Formula  Space group  Theory  Result
AlIn5As4Sb2  P3m1  r2SCANh  calculated smallest direct gap 0.260 eV
AuAgTa16  C2/m  EAM (force field)  volume 18 Å³/atom
HgSn2PbS4  Cmmm  r2SCAN  density of states within about 0.2 eV of the Fermi level 0.126 states/eV per atom
NiRh2  P-3m1  LDA  net moment 0.2 μB/atom